{"compound": "transition state for gas-phase oxidative addition of CH4 to Ru(PF3)4 to give RuH(CH3)(PF3)4", "system": "singlet reaction channel", "method": "ωB97X-D3(BJ)", "magnitude of ν_imag [cm-1]": 987, "overall charge on the first reactant's atoms by Hirshfeld (stockholder) partitioning [e]": 0.03}
{"compound": "SnCl4 + Ga(CH3)3 → Sn(CH3)Cl3 + Ga(CH3)2Cl ligand-exchange transition state in the gas phase", "system": "singlet reaction channel", "method": "ωB97X-D3(BJ)", "magnitude of ν_imag [cm-1]": 88, "overall charge on the first reactant's atoms by Hirshfeld (stockholder) partitioning [e]": 0.02}